crystal; symmetry; case; theory; result
VScC2; Pnma, no. 62; -; phonons alone in r²SCAN, at 300 K; "electron MFP at 300 K (r²SCAN, incl. SOC correction if any) 5.9 nm; phonon contribution to the electrical resistivity at 300 K 39.46 uOhm cm"
CeBaSb2; R-3m, no. 166; -; r²SCAN+rVV10; "ρ 5.89 g/cm3; formation energy ΔEcp relative to the most competing phases 82 meV per atom; cohesive energy of the solid 4.25 eV per atom"
Ba2Sc2O7C; P-3m1, no. 164; -; HSE06; computed smallest direct band-gap energy Eg,dir 4.44 eV
SnAg3; Pm-3m, no. 221; -; r²SCAN+rVV10; "ωp,a 8.22 eV; Drude plasma frequency for E ∥ b 8.22 eV; Drude plasma frequency for E ∥ c 8.22 eV; maximum directional plasma frequency ωp,max 8.22 eV"
Sc3S4; Cmmm; (100) surface; r2SCAN; electron work function 4.13 eV
Rh3SbS6 (2-1-13); R3, no. 146; -; r2SCAN; surface formation energy 0.65 J m-2
ScC2O4N2H4F; P4/n; -; HSE06; magnetic moment 0.00 μB per atom
CoKO2; R-3m, no. 166; -; r²SCAN+U; bulk modulus K 147 GPa